DFT results

## LiSiF5 (space group C2/c, monoclinic)
r²SCAN+rVV10 results
theoretical band-gap energy: 8.6 eV

## La3Se4 (space group I-43d)
r²SCAN+rVV10 results
theoretical band-gap energy: 0.0 eV
expt.: band gap = 0 eV (Th3P4 type, a metal, no gap)

## Sc4TlS3 (space group P63/mmc, hexagonal)
r2SCAN meta-GGA results
theoretical band-gap energy: 0.0 eV

## MgSrSi2 (space group Pnma, orthorhombic)
HSE06 hybrid DFT results
theoretical band-gap energy: 0.0 eV

## K2In4O7 (space group P-31m)
r2SCAN meta-GGA results
theoretical band-gap energy: 2.1 eV

## Ru12Th2As7 (space group P-6, hexagonal)
r2SCAN meta-GGA results
theoretical band-gap energy: 0.0 eV

## NbMnCo4 (space group F-43m)
r2SCAN meta-GGA results
theoretical band-gap energy: 0.0 eV

## AlGeTe (space group R-3m, rhombohedral)
HSE06 hybrid DFT results
theoretical band-gap energy: 1.2 eV